B5Al3PSb7 in Pmm2, -2.4% strain applied along the [100] axis; GGA-PBEsol; volume per atom: 20.6 Å3/atom
AuRhGeS4 in Imma; GGA-PBEsol; calculated minimum direct band gap: 0.673 eV
KNa2Cl3 in P-3m1; GGA-PBEsol; a: 4.096 Å; cell length c: 10.13 Å; density: 2.159 g cm⁻³; ⟨dNN⟩: 2.872 Å
Mn4Co3Ni in I4/mmm; GGA-PBEsol; E_form: 0.03 eV atom⁻¹